According to HSE, Mo₃S₄Se₂ in Cm, no. 8 has a computed band gap of 0.0 eV. At the GFN1-xTB (tight binding) level, AlB₃P₂As₂ in P3m1, no. 156 ((0001)-plane biaxial strain: +2%, cell clamped out of plane) shows a computed band gap of 0.0 eV. At the HISS level, In₂AlSb₃ in P3m1, no. 156 shows a computed band gap of 1.1 eV. According to HSE, Ga4P2AsSb in P3m1 has a computed band gap of 0.3 eV.